First-principles data

LuYO3 (P3m1), on the lattice of LaLuO3 / GGA-PBE (remark: doubtful) / average nearest-neighbor distance ⟨d_NN⟩ 2.313 Å